Simulation summary

- Ga2Ta5As (Fmmm): r2SCAN electronic density of states N(E_F) with SO coupling 0.50 per eV per atom
- C4H10N4O6 (P21/c): HSE06 computed bandgap 4.91 eV
- In2Cd2Pd3 (R-3m): r2SCAN V_zz(Cd) -7.48 ×10²¹ V/m², asymmetry parameter η of the Cd EFG tensor 0.00, V_zz(In) 11.9 ×10²¹ V/m², asymmetry parameter η of the In EFG tensor 0.00, In quadrupolar coupling magnitude 222 MHz, highest nuclear quadrupole resonance frequency of indium 37.0 MHz
- Al4Ca5 (C2/m): r2SCAN lightness (L*) 82, a* -5, colour coordinate b* 10, C* 11